DFT results

1. bare Ru(0001) surface relative to amorphous SiO2 with 4.1 OH nm⁻², initial uptake of TaCl5 after the inhibitor aniline (100 Pa; a full layer wherever it stays), precursor partial pressure 10 Pa: transition-state theory on optB88-vdW//r²SCAN+rVV10 (no better than guessing on published processes) (remark: r2SCAN+rVV10 missed its lab check on sticking probabilities; first steps on ideal surfaces, not a film's selectivity; one patch of a glass that a learned potential made; the limits are for a further step that takes 1 s or no time; the slab has a lower form; this approach missed its lab check on selectivity; uptake on Ru(0001) may be too high) lower limit of log10 of the uptake-rate ratio Ru(0001)/SiO2 at 550 °C -1.4, upper limit of log10 of the uptake rate on Ru(0001) over that on SiO2 at 550 °C 0.2